First-principles data

CaAg6Ge2 (space group P4/mmm) by r²SCAN -> permittivity at 633 nm (ε1) -8.7, permittivity at 633 nm (ε2) 15
YZr3Al8 (space group P3m1) by r²SCAN -> permittivity at 633 nm (ε1) 5.0, permittivity at 633 nm (ε2) 26
Sc3Rh2Zn (space group P4/mmm) by r²SCAN -> permittivity at 633 nm (ε1) -4.1, permittivity at 633 nm (ε2) 13
Sr2Sc2Ge2O (space group I4/mmm) by r²SCAN -> permittivity at 633 nm (ε1) 5.3, permittivity at 633 nm (ε2) 11
Sb3Se2 (space group R-3m) by r²SCAN+rVV10 -> permittivity at 633 nm (ε1) 25, permittivity at 633 nm (ε2) 24
Pd2PtZn3 (space group P4/mmm) by r²SCAN -> permittivity at 633 nm (ε1) -5.3, permittivity at 633 nm (ε2) 12
CuSnP (space group P-6m2) by r²SCAN -> permittivity at 633 nm (ε1) 3.4, permittivity at 633 nm (ε2) 55
Ti3PdC (space group Imma) by r²SCAN -> permittivity at 633 nm (ε1) 5.6, permittivity at 633 nm (ε2) 19
Ba3Rh7In2 (space group R-3m) by r²SCAN -> permittivity at 633 nm (ε1) -6.4, permittivity at 633 nm (ε2) 21
ErHg3 (space group P6_3/mmc) by r²SCAN -> permittivity at 633 nm (ε1) -16, permittivity at 633 nm (ε2) 14
HfZrGa6 (space group P4/mmm) by r²SCAN -> permittivity at 633 nm (ε1) -7.9, permittivity at 633 nm (ε2) 16
Ir2HfGa (space group P4/mmm) by r²SCAN -> permittivity at 633 nm (ε1) 7.5, permittivity at 633 nm (ε2) 14
CaNiRh2B (space group P4/mmm) by r²SCAN -> permittivity at 633 nm (ε1) 0.14, permittivity at 633 nm (ε2) 28
NbWRh6 (space group P-6m2) by r²SCAN -> permittivity at 633 nm (ε1) 18, permittivity at 633 nm (ε2) 43
Nb5Mo4 (space group I4/mmm) by r²SCAN -> permittivity at 633 nm (ε1) -2.2, permittivity at 633 nm (ε2) 26
Sc2MgSi2 (space group P4/mbm) by r²SCAN -> permittivity at 633 nm (ε1) 5.3, permittivity at 633 nm (ε2) 23
RhIrPdPt (space group R3m) by r²SCAN -> permittivity at 633 nm (ε1) -22, permittivity at 633 nm (ε2) 28
MgGaAl14 (space group Amm2) by r²SCAN -> permittivity at 633 nm (ε1) -61, permittivity at 633 nm (ε2) 17
Cs2ScTe3 (space group Cmcm) by r²SCAN+rVV10 -> permittivity at 633 nm (ε1) 4.2, permittivity at 633 nm (ε2) 0.87
YCo2GeSi (space group I4mm) by r²SCAN -> permittivity at 633 nm (ε1) -2.8, permittivity at 633 nm (ε2) 13
Hf2Au6Ga (space group C2/m) by r²SCAN -> permittivity at 633 nm (ε1) 0.39, permittivity at 633 nm (ε2) 22
Ba2Au4Zn3Ge (space group P-4m2) by r²SCAN -> permittivity at 633 nm (ε1) -16, permittivity at 633 nm (ε2) 22
Pt5Ga3 (space group Cmmm) by r²SCAN -> permittivity at 633 nm (ε1) 5.4, permittivity at 633 nm (ε2) 19
ZnSn3Sb4 (space group R3m) by r²SCAN+rVV10 -> permittivity at 633 nm (ε1) 13, permittivity at 633 nm (ε2) 8.5
Fe2WSi (space group P4/mmm) by r²SCAN -> permittivity at 633 nm (ε1) 5.9, permittivity at 633 nm (ε2) 24
Mg2In (space group Pnma) by r²SCAN -> permittivity at 633 nm (ε1) -35, permittivity at 633 nm (ε2) 18
Fe9Co7 (space group Pm-3m) by r²SCAN -> permittivity at 633 nm (ε1) -0.81, permittivity at 633 nm (ε2) 19
Hf2ZnGa (space group P4/mmm) by r²SCAN -> permittivity at 633 nm (ε1) 1.9, permittivity at 633 nm (ε2) 19
LaPtAl2Ge (space group I4mm) by r²SCAN -> permittivity at 633 nm (ε1) 4.7, permittivity at 633 nm (ε2) 23
SrNi4Ge6 (space group I-42m) by r²SCAN -> permittivity at 633 nm (ε1) 3.7, permittivity at 633 nm (ε2) 25
LaMn2Ir3 (space group P6/mmm) by r²SCAN -> permittivity at 633 nm (ε1) -6.8, permittivity at 633 nm (ε2) 28
Ti4CNS2 (space group P-3m1) by r²SCAN -> permittivity at 633 nm (ε1) -0.03, permittivity at 633 nm (ε2) 15